| Compound | Symmetry | Case | Method | Remark | Result |
|---|---|---|---|---|---|
| reaction Sc(Me-amd)Cp2* → Sc(Me-amd)(Cp)* + (Cp)* on Al/Sc-terminated Al3Sc(111) precovered with 6.9 H per nm² | - | 2.03 nm² cell, Me-amd: N,N'-dimethylacetamidinate | harmonic transition-state theory on RPBE//rev-vdW-DF2 | the search may have missed a lower arrangement of the layer; the barrier may be far too high, as the top wasn't joined to the reactant; any barrier to entering the layer is left out; no saddle, as the path falls straight to the products; may be too fast, as any rise to the separated fragments isn't counted | log10(reaction probability per collision from the gas) at 300 °C, site blocking by the layer ignored -22.0 |
| amorphous InGaZnO_x (In/Ga/Zn molar ratio 1/3/2) | - | Ga atom (bonded to 4 O; 2.30 Å from the defect) at an O vacancy with one H 3.9 Å away (charge -1; as H on metal; the missing O was bonded to 2 Ga and 1 Zn; the metals nearest to the vacant site are Zn at 1.2 Å, Ga at 1.8 Å, Ga at 2.2 Å, Zn at 3.1 Å and Zn at 3.6 Å) | DFT-r2SCAN | not checked against measurements; a learned potential made the glass; metals trap two of the electrons, and in HSE06 such forms are almost never as stable as charge +1; includes a lasting rearrangement of the glass; without the cell's charged background, about 0.2 eV higher per unit of positive charge; with the core hole its sign may differ | initial-state Ga 1s core-level binding energy shift relative to the Ga average in the defect-free film 0.27 eV; defect-induced initial-state shift in the Ga 1s binding energy of the same atom 0.52 eV |
| OH-terminated amorphous Al2O3 (7.2 OH nm⁻²) | - | surface O atom (bonded to Al, and to Ta of the adsorbate; accepting an H bond from O; 0.3 Å below the adsorbate-free surface's top heavy atom) beside reacted Ta(NtBu)(NEt2)3 (turned into C16H41N4Ta (with H2 from the slab, on O)), coverage 0.45 per nm² | PBEsol ΔSCF on r2SCAN+rVV10 geometries | its lab check passed, but had no case like this; one small patch, and a learned potential made the glass; the surface is metastable, as it has a lower form; other products may be lower | O 1s BE (vs. E_vac of the adsorbate-free surface, one-point calibration to experiment) 534.99 eV; O 1s chemical shift referenced to the substrate's own O 1s line -1.06 eV |
| zinc-blende GaP | - | Mg–Zn complex (Mg_Ga–Zn_Ga), charge -1, spin 1/2, about Cs symmetry, nucleus: P with 3 Ga at 2.33 to 2.35 Å and 1 Mg at 2.48 Å, 4.05 Å from the atom with the most spin | DD-PBE0 on HSE06 geometries | probably depends on the cell's size | spin density integrated over the atom's Voronoi cell 0.049 electrons |
| BN | F-43m | B-site vanadium, charge +1, spin 1/2, about D2d symmetry, nucleus: B with 4 N at 1.55 to 1.57 Å, 4.44 Å from the atom with the most spin, mean of 8 alike | PBEsol on HSE06 geometries | not a gapped ground state in this method | a_iso(¹¹B) 0.30 MHz; axial part b of the boron-11 hyperfine tensor (where A∥ = a + 2b) 0.28 MHz; ¹¹B nuclear quadrupole coupling eQV_zz/h -0.17 MHz; spin density integrated over the atom's Voronoi cell 0.000 electrons |
| 3C-SiC | F-43m | C-site I (I_C), charge +1 | DFT-r2SCAN | - | d_I–Si (4 nearest Si) 2.44 Å; harmonic iodine–silicon stretch constant for the 4 closest silicon atoms 8.1 eV/Å² |
| clean InP(111)A-(2×2) surface | - | reaction CBr4(g) → CBr3* + Br* (dissociative adsorption; CBr3 goes to the P atom and Br to the In atom) at two bonded surface atoms (bare In and bare P), 1.80 nm² cell | r2SCAN+rVV10 | this method missed its lab check on barriers; a spin crossing wasn't calculated | activation energy from the adsorbed state 0.29 eV; apparent barrier referenced to separated reactants -0.32 eV; E_a,rev 1.03 eV; effective energy barrier (largest climb from any state to any later state on the path) 0.29 eV |
| zinc-blende GaAs | - | Ga-site Cd (Cd_Ga), charge -1 | DFT-r2SCAN | such values missed their lab check; one k-point can split like atoms by about 0.3 eV | mean initial-state As 3d binding energy shift of 4 atoms at 2.6 Å from the defect centre, relative to the pristine crystal -0.62 eV |
| monoclinic ZrO2 | P2_1/c | C–Ti complex (C_O–Ti_Zr), charge +1, spin 1/2, on the O site with 3 Zr at a mean 2.09 Å, about C1 symmetry, nucleus: Zr with 6 O at 2.04 to 2.28 Å and 1 C at 2.69 Å, 2.69 Å from the atom with the most spin | DFT-HSE06 | hardly checked against measurements for such a metal; this charge is never the stable one; the isotropic part is numerically unsure by about 3 MHz; the isotropic part lacks core polarization | ⁹¹Zr principal hyperfine coupling constant of smallest magnitude -5.88 MHz; zirconium-91 principal hyperfine coupling (intermediate in magnitude) -6.23 MHz; A(⁹¹Zr) principal value (largest in magnitude) -12.5 MHz |
| (110) face of bare molybdenum | - | ordered monolayer of the alcohol C10H5F17O (R-OH → RO* + ½ H2, R = 1H,1H,2H,2H-perfluorodecyl), 3.58 molecules per nm², 1 per cell | r2SCAN+rVV10 on rev-vdW-DF2 geometries | this kind of calculation missed its lab check; such changes were mostly too negative | coating-induced work function change 0.19 eV |
| the gas-phase dissociation Zr(OMe)3(SMe)⁺ → Zr(OMe)3 + SMe⁺ (rearranged) | - | - | ωB97M-V//ωB97X-D3(BJ) | not checked against measurements | ΔE of dissociation at 0 K 3.58 eV |
| amorphous oxide of In and Ga in the atomic ratio 1:2 | - | Ga atom (with a share of the trapped electrons; neighbours O at 1.90, 1.93 and 1.94 Å; nearest metal Ga at 2.62 Å; 1.71 Å from the defect) at an O vacancy with one H 2.3 Å away (charge -1; as H on metal; the missing O was bonded to 1 In and 3 Ga; the metals nearest to the vacant site are Ga at 1.6 Å, Ga at 1.7 Å, Ga at 2.3 Å, In at 2.7 Å and Ga at 3.3 Å) | DFT-r2SCAN | a learned potential made the glass; metals trap two of the electrons, and in HSE06 such forms are almost never as stable as charge +1 | additional s electron count in the atom's sphere compared with its defect-free value 0.12 |
| reaction Co(tmeda)Cl2* → Co(CH3N(CH3)CH2CHN(CH3)CH3)Cl2* + H* on Si-terminated CoSi2(111) precovered with 6.1 Co per nm² | - | 1.49 nm² cell, tmeda: tetramethylethylenediamine | harmonic transition-state theory on r2SCAN+rVV10//rev-vdW-DF2 | the same calculation in rev-vdW-DF2 missed its lab check on clean surfaces' barriers; the barrier may be too high, as the path starts above the reactants' lowest state; may be too fast, as any rise to the separated fragments isn't counted | log10 of the fraction of gas-phase collisions with the surface that lead to reaction at 300 °C 0.0 |
| exit-channel complex of the gas-phase protolysis Sc(N(CH3)2)3 + HBr ⟶ Sc(N(CH3)2)2Br + HN(CH3)2 | - | singlet | ωB97M-V//ωB97X-D3(BJ) | not checked against measurements | enthalpy relative to the separated reactants at 298 K -268.5 kJ mol⁻¹ |
| α-quartz SiO2(10-10) with 7.6 vicinal silanols per nm² | - | ordered monolayer of the aminosilane C16H37NSi (O-H* + R-SiMe2(NMe2) → O-SiMe2R* + HNMe2, R = dodecyl), 2.55 molecules per nm², 2 per cell | rev-vdW-DF2 | this kind of calculation missed its lab check | monolayer thickness (top atom of the uncoated surface to top atom of the molecules, excluding H) 10.2 Å |
| short-circuited Ru(0001)/ZrO2(111)/Ru(0001) capacitor with a polar Pca2_1 film | - | 6 cation planes thick, hcp Ru strained to fit the film, abrupt single-domain model, polarization counted from cubic fluorite, polarized from bottom to top, with one O vacancy just under cation plane 6 from the bottom (by its place in the cubic fluorite), on a site that is threefold in the bulk, one per 46 Å², neutral cell | LDA on r2SCAN+rVV10 geometries | not checked against measurements | uncorrected E_form per vacancy with μ set by O2 at 0 K 4.88 eV |
| tetragonal GeO2 | - | Ge-site Cr (Cr_Ge), charge -1, spin 3/2, about D2h symmetry, nucleus: Ge with 6 O at 1.86 to 1.94 Å, 3.41 Å from the atom with the most spin, mean of 4 alike | DFT-HSE06 | the isotropic part lacks core polarization | principal HFCC A(⁷³Ge), smallest in magnitude -1.43 MHz; intermediate-magnitude principal value of the ⁷³Ge hyperfine tensor -1.45 MHz; largest-magnitude principal value of the ⁷³Ge hyperfine tensor -1.74 MHz |
| amorphous oxide of Ga and Zn in the atomic ratio 2:1 | - | Ga atom (bonded to 4 O; 2.88 Å from the defect) at interstitial H (charge -1; as H on metal; nearest metals Ga at 1.6 Å, Zn at 2.1 Å, Ga at 2.3 Å, Ga at 2.9 Å and Ga at 3.1 Å) | HSE06 on r2SCAN geometries | such values missed their lab check; a learned potential made the glass; usually not the lowest form at this charge; includes a lasting rearrangement of the glass | C_Q(⁷¹Ga) 18.5 MHz |
| zinc-blende InAs | F-43m | In-site La (La_In), neutral, 1e20 defects/cm³ | r2SCAN + T-matrix and Boltzmann transport | this method missed its lab check; the host's gap nearly or wholly closes in this functional | average phonon-defect scattering rate at 0.5 THz due to the mass difference only 0.0030 ns⁻¹; average phonon-defect scattering rate at 1 THz due to the mass difference only 0.10 ns⁻¹; average phonon-defect scattering rate at 1.5 THz due to the mass difference only 2.4 ns⁻¹; average phonon-defect scattering rate at 2 THz due to the mass difference only 1.6 ns⁻¹ |
| the gas-phase dissociative ionization e⁻ + MgCp(SiMe3) → Mg(SiMe3)⁺ + Cp + 2 e⁻ | - | - | r2SCAN-D4//ωB97X-D3(BJ) | not checked against measurements | E_th (thermochemical, 0 K) 9.34 eV |
| bixbyite In2O3 | Ia-3 | Mo–vacancy complex (Mo_In–V_In), on the In site with 6 O neighbours at a mean 2.19 Å and the In site with 6 O neighbours at a mean 2.19 Å, net spin 1 μB at charge +3 and 0 μB at charge +2 | DFT-r2SCAN | one charge is never the lowest (negative U); a lower electronic state was found; from an extrapolated curve; such barriers missed their lab check, and real ones can be far lower | electron capture barrier from Marcus theory (initial charge state +3) 0.00 eV |
| amorphous oxide of Ga and Zn in the atomic ratio 1:1 | - | Ga atom (with a share of the trapped electrons; neighbours O at 1.86, 1.92 and 1.96 Å; nearest metal Zn at 2.44 Å; 3.38 Å from the defect) at interstitial H (charge -1; as a hydroxyl; nearest metals Zn at 2.2 Å, Zn at 2.3 Å, Ga at 2.4 Å, Ga at 2.5 Å and Zn at 2.6 Å) | r2SCAN ΔSCF | not checked against measurements; a learned potential made the glass; metals trap two of the electrons; includes a lasting rearrangement of the glass; without the cell's charged background, about 0.2 eV higher per unit of positive charge | ΔBE(Ga 2p) relative to the Ga mean in the defect-free film -0.43 eV |
| (001)-oriented SrTiO3/SrZrO3 perovskite superlattice | - | 3 and 1 cation planes in turn, stress-free, space group Pc | r2SCAN+rVV10 | not checked against measurements; its symmetry isn't settled | mean Sr–X distance (X = bonded atom) 2.733 Å; min. Sr bond length 2.519 Å; effective co-ordination number of strontium 10.7; maximum deviation of strontium from its ideal crystallographic position 0.19 Å; mean Ti–X distance (X = bonded atom) 1.949 Å; min. Ti bond length 1.884 Å |
| Ti5Si3 | P63/mcm | Br trapped at a vacancy of Si | PBEsol on rescaled r2SCAN geometries | not checked against measurements | log₁₀ c_v for 50% Br trapping at 100 °C (c_v in vacancies per host atom) -27.4; log₁₀ c_v for 50% Br trapping at 400 °C (c_v in vacancies per host atom) -15.8; log₁₀ c_v for 50% Br trapping at 800 °C (c_v in vacancies per host atom) -10.4 |